Computed values

revTPSS gives Hf2TiNbN4 (Pmmm) (+2% biaxial strain in the (100) plane) a density of states within about 0.2 eV of the Fermi level of 0.396 states/eV per atom.